Simulation summary

Compound	Symmetry	Functional	Modulus of rigidity (G) [GPa]	Modulus of elasticity [GPa]	Poisson's ratio σ	Crystallographic density D<sub>x</sub> [g/cm³]	Bulk modulus B [GPa]	Universal anisotropic index	measured
Mg<sub>2</sub>PdAl	#194	r²SCAN	45.8	116	0.26	4.20	78.4	0.15	-
leningradite PbCu<sub>3</sub>V<sub>2</sub>O<sub>8</sub>Cl<sub>2</sub>	-	r²SCAN	37.3	98.7	0.32	5.03	91.1	0.32	density = 4.97 g/cm³ (leningradite, single crystal, calculated from X-ray cell)